Computed values

Task: estimate the r2SCAN result for Pd5Cu2Ag2 (P-1).
Answer: atomic volume 14.7 Å³ per atom

Task: estimate the r2SCAN+rVV10 result for francium thallium bismuth iodide (Fr2TlBiI6) (Fm-3m).
Answer: atomic volume 49.6 Å³ per atom